Computed values

Li₂MgZnH₆ in R3 by PBEsol -> CBM effective mass 0.38 m_0
AgAl3 in Pmmm by r2SCAN -> theoretical density 4.787 g/cc, mean nearest-neighbour (NN) spacing 2.814 Å, unit cell dimension a 2.814 Å, cell parameter along the b axis 4.033 Å, c-axis length 5.772 Å, average nearest-neighbor distance at the 12-coordinate Ag site 2.862 Å
Ba2Cu2CoO2Se2 in I4/mmm by PBEsol -> volume per atom 17.5 A^3/atom
BeOsSi in I4mm by HSE06 -> calculated lowest direct bandgap 2.407 eV, direction-averaged hole mass mh (harmonic mean) 0.295 m_0
ZnLu₂O₄ in Fd3̄m by r2SCAN -> E_f -3.09 eV/atom
LuAg₂ in I4/mmm by r2SCAN -> theoretical density 10.79 g/cc, mean nearest-neighbour (NN) spacing 2.972 Å, unit cell dimension a 3.633 Å, c-axis length 9.113 Å, average nearest-neighbor distance at the 10-coordinate Lu site 3.000 Å; vs experiment: a = 3.628, c = 9.113 Å (MoSi2 type)
AgBiF₄ in P4/mmm by PBEsol+D4 (remark: without LO-TO splitting) -> ω_max(Γ) 366 1/cm
LiZnInSe₃ in P1 by r2SCAN -> highest Γ-point phonon frequency of the simulation cell 380.5 1/cm
CeFeGe₃ in I4mm, under uniaxial strain of +2% in the [001] direction by r2SCAN -> average transverse strain -0.465 %
NiAu₂Zn₃ in P4/mmm by optPBE-vdW (remark: without LO-TO splitting) -> ω_max(Γ) 195 1/cm
SrHfNb₂O₈ in C2/m by AM05 (remark: doubtful: it includes the strain energy of another functional's geometry) -> E_f -2.89 eV/atom
Au2HgSiS2Se2 in C2 by r2SCAN -> lowest optical phonon frequency at Γ (imaginary shown as negative) 37.12 1/cm
SrTiO₃ in P2₁/m, under uniaxial strain of -3% in the [001] direction by r2SCAN -> static dielectric constant κ 10.6; vs experiment: unstrained SrTiO3 (cubic, Pm-3m): static permittivity 300
Sr₂Mo₄SiGe₃C₂ in I4mm by r2SCAN -> density of states N(E) averaged over approximately EF ± 0.4 eV 0.441 states/eV per atom, highest Γ-point phonon frequency of the simulation cell 699.3 1/cm, excess enthalpy over a mechanical mixture of P4/mmm SrMo₂Si₂C and P4/mmm SrMo₂Ge₂C -0.988 meV atom⁻¹
Na₃BiS₄ in I4̄3m by LDA -> volume per atom 21.8 A^3/atom
Al₃PAs₂ in P3m1, +2% axial strain along [11̄00] at fixed cross-section by SCAN -> calculated VBM–CBM gap 1.66 eV